Simulation summary

interstitial H at the Σ5 (310)[001] symmetric tilt grain boundary in θ-CuAl2, areal solute density 1.1 atoms/nm² by RPBE (remark: not checked against measurements; may include another fault beside the boundary; the solute's site lies off the boundary plane) => ΔE_seg, most stable site, referenced to the like site in bulk CuAl2 (negative for binding) 0.04 eV